First-principles data

HSE06 run on yttrium aluminum selenide (YAlSe3) (space group No. 6), (20-1) facet, outermost layer Se (out of AlSe2), subsurface Se and Y, from the bulk band edges finished: CBM depth below vacuum = 3.2 eV
r²SCAN run on copper ruthenium fluoride (CuRuF6) (space group No. 2), (010) facet, outermost layer F, subsurface 2 F, from the bulk band edges finished: CBM depth below vacuum = 7.1 eV
HSE06 run on ordered Hf0.5Zr0.5O2(101) surface (space group No. 109), outermost layer 2 O, subsurface 2 O and Hf3Zr, from the bulk band edges finished: CBM depth below vacuum = 2.4 eV
HSE06 run on KBi2CuS4 (space group Cmc21), (110) surface, ending in S over Bi, from the bulk band edges finished: CBM depth below vacuum = 3.4 eV
HSE06 run on ordered CuGa0.75Al0.25Se2(001) surface (space group No. 1), outermost layer Cu, subsurface Se, Cu, Se and Al, from the bulk band edges finished: CBM depth below vacuum = 4.1 eV
r²SCAN run on gold vanadium sulfide (AuV2S4) (space group No. 44), (010) facet, outermost layer a half-occupied layer of Au, subsurface 2 S, from the bulk band edges finished: CBM depth below vacuum = 4.7 eV
r²SCAN run on strontium zinc oxide (SrZnO2) (space group No. 62), (102) facet, outermost layer SrO, subsurface Sr, from the bulk band edges finished: CBM depth below vacuum = 1.2 eV
r²SCAN run on lanthanum copper oxide (La3CuO6) (space group No. 10), (012) facet, outermost layer O, subsurface O and LaO, from the bulk band edges finished: CBM depth below vacuum = 4.6 eV
HSE06 run on intermetallic TiAuIn(110) surface (space group No. 216), outermost layer TiAuIn, subsurface TiAuIn, from the bulk band edges finished: CBM depth below vacuum = 4.0 eV
r²SCAN run on orthorhombic TiGd2O5(210) surface, outermost layer 3 O, subsurface O, from the bulk band edges finished: CBM depth below vacuum = 2.6 eV
HSE06 run on GeTe2(101) surface (space group No. 122), outermost layer a half-occupied layer of Te, subsurface Te and Ge, from the bulk band edges finished: CBM depth below vacuum = 4.2 eV
r2SCAN+rVV10 run on stibnite Sb2S3(201) surface, outermost layer 2 Sb, subsurface 2 S, 2 S, S (out of SbS), Sb (out of SbS), Sb, a half-occupied layer of S and 2 S, from the bulk band edges finished: CBM depth below vacuum = 4.3 eV